DFT results

crystal & symmetry & method & volume [Å³/atom] \\
\hline
Zn4Se3S & Pm-3m & DFT-PBEsol & 17.7 \\